At the DFT-LDA level, the (11-20) surface of Y2O2Se in P-3m1 (7.7 Å film) (remark: doubtful: it includes the strain energy of another functional's geometry) shows a surface energy σ of 1.29 J m⁻².